Calculated properties

We ran LDA on the (100) surface of Sc2InGa2N5 in C2/m (10.4 Å film) and found that its electron affinity χ is 4.72 eV.